isolated Ar⁰–Kr⁰ atom pair, lowest electronic state found, relative to the separate atoms by scalar-relativistic CCSD(T) (remark: the same calculation in r2SCAN missed its lab check on noble gases' repulsion below 80 eV) -> interaction energy ΔE_int at 0.9 Å 201.6 eV, interaction energy ΔE_int at 1 Å 138.0 eV, interaction energy ΔE_int at 1.1 Å 94.61 eV, interaction energy ΔE_int at 1.2 Å 66.05 eV, interaction energy ΔE_int at 1.3 Å 47.96 eV, interaction energy ΔE_int at 1.4 Å 36.49 eV
CaTiO3 in the perovskite structure with 2 La and 2 Ga substituting for Ca and Ti, respectively, per 8 f.u., one quasi-random cell, stress-free by DFT-LDA (remark: not checked against measurements; the perovskite cell's tilts and polarity may come from its cation order) -> energy with respect to 0.75 CaTiO3 + 0.25 LaGaO3 in their perovskite phases 26.3 meV per formula unit
amorphous 5:1:3 indium-gallium-zinc oxide, O atom (bonded to 3 In and 1 Zn at 2.08 to 2.35 Å), defect-free, quenched sample 2 by LAK on r2SCAN geometries (remark: such values missed their lab check; a learned potential made the glass; the sign means little, as η is near 1) -> ¹⁷O QCC (C_Q) -2.41 MHz
surface reaction Al(N(CH3)2)(ads) → Al(ads) + N(CH3)2(ads) on RuAl(100) with Al termination by rev-vdW-DF2 (remark: this method missed its lab check) -> Ea from the adsorbed reactant 0.90 eV